Calculated properties

NaNbAs2O7 (space group P1) by r2SCAN → electron density of states mass 5.8 m_e, effective density of conduction states at 300 K 3.5e+20 per cm³, distance to the next conduction band 0.93 eV, hole mass 4.1 m_e, hole density of states mass 8.2 m_e, effective density of valence states at 300 K 5.8e+20 per cm³
InGd3O6 (space group #36) by r2SCAN → electron density of states mass 0.49 m_e, effective density of conduction states at 300 K 8.7e+18 per cm³, distance to the next conduction band of its spin 1.49 eV, hole mass 2.8 m_e, hole density of states mass 3.1 m_e, effective density of valence states at 300 K 1.4e+20 per cm³